DFT results

The (001) face of Pr-Mg-Ir compound Pr₂MgIr₂ [Immm, No. 71] was studied in r2SCAN, where its WF equals 2.4 eV. The (10-110) surface of Zr5C3N2 [R-3m] was studied in RPBE, where its RPBE-calculated oxygen adsorption energy ΔE_O* equals -0.094 eV. Experimentally, CdSe (P63mc) has an electron affinity of 4.95 eV (approximate value). Experimentally, CdSe (phase not stated) has an ionisation energy of 6.62 eV (single crystal, (110) face, 1x1 surface). Within band alignment in G0W0 (on r2SCAN's bands), zinc blende CdSe(110) [F4̄3m, No. 216] is found to have a G₀W₀ ionisation potential (IP) of 6.79 eV and a depth of the G0W0 conduction band minimum below the vacuum level at the most stable surface of 5.06 eV. HfTa₂B₂ (hafnium tantalum boride) [Immm, No. 71] was studied in r2SCAN, where its E_form equals -0.5 eV per atom. The (112) face of Ce₃Rh₄Si₄ (cerium rhodium silicide) [Immm, No. 71] was studied in r2SCAN, where its specific surface energy equals 1.5 J m-2. Within RPBE, the (001) face of Hf₂TiN₃ (hafnium titanium nitride) [I4/mmm, No. 139] is found to have a RPBE-calculated hydrogen adsorption energy ΔE_H* of -0.07 eV. Within the study of a defect in HSE06 (with r2SCAN's lattice and size correction), the point defect Feᵢ in InAlP₂ (indium aluminum phosphide) [P4̄m2, No. 115] is found to have a HSE06 donor ionization energy of 0.13 eV, an acceptor transition level of the defect above the valence band maximum (HSE06) of 2.24 eV and a deepest defect level from the nearest band edge (HSE06) of 0.63 eV. Within Boltzmann equation in PET-MAD, on a structure that the potential relaxed and DFT didn't, Bi₂In₂Se₅ (bismuth indium selenide) [P3̄m1, No. 164] (temperature: 300) is found to have a proportion of lattice thermal conductivity due to interband phonon tunnelling at 300 K (Boltzmann transport, machine-learned interatomic potential) of 3.45 %, a fraction of the scattering of heat-carrying phonons arising from four-phonon (4ph) processes at 300 K in a Boltzmann transport calculation with a machine learning interatomic potential (MLIP) of 8.3 %, a thermal-conductivity-weighted median phonon mean free path at 300 K from the BTE with a machine-learning interatomic potential of 34.3 nm, a BTE-calculated a-axis lattice thermal conductivity κL at T = 300 K using a machine learning potential (MLP) of 4.51 W/m·K, a lattice contribution to the thermal conductivity along b at 300 K (Boltzmann transport, ML interatomic potential) of 4.51 W/m·K and a κph ∥ c (300 K, BTE, ML potential) of 0.44 W/m·K. Within the study of a defect (r2SCAN, against HSE06's band edges, with one trapped carrier's self-interaction removed), the point defect Clᵢ in Ag₆SiO₄(SO₄) [I4₁/amd, No. 141] is found to have an E_form (mid-gap Fermi level, growth conditions favoring the defect) of 2.00 eV and an interstitial E_f at EF = Eg/2 (elemental chemical potential) of 0.73 eV. The (114) face of CuHgTe₂ (copper mercury telluride) [I4̄2d, No. 122] was studied in r2SCAN, where its specific surface energy equals 0.3 J m-2. Co₄Ga₃Ge (cobalt gallium germanide) [Im3̄m, No. 229] was studied in r2SCAN, where its √⟨v_F²⟩ equals 6.04 10⁵ m/s, its Drude plasma frequency for E ∥ a equals 4.57 eV, its b-axis plasma frequency equals 4.57 eV and its ħω_p,c equals 4.57 eV. Within HSE06, GdTiO3 [Pnma] is found to have a calculated bandgap energy of 2.1 eV. Within r2SCAN, CrTi₇(CO₃)₁₆ [P1̄, No. 2] is found to have a compression modulus of 39 GPa. Zn₂V₃O₈ (zinc vanadium oxide) [P6₃mc, No. 186] was studied in r2SCAN+U (remark: the magnetic order is undecided), where its magnetization M equals 0.2 Bohr magnetons per atom. The (401̄) face of PdSnSe₃ (palladium tin selenide) [C2/m, No. 12] was studied in r2SCAN+rVV10, where its specific surface energy equals 0.2 J m-2. chalcopyrite ZnSiAs2 [I-42d] was studied in a search for surface states (r2SCAN+rVV10) (remark: may differ on a face or cut of like energy), where its calculated extent of unoccupied surface states into the band gap equals 0.71 eV, its calculated energy by which filled surface states extend into the bandgap equals 0.00 eV and its calculated energy range of the band gap covered by surface states equals 0.71 eV.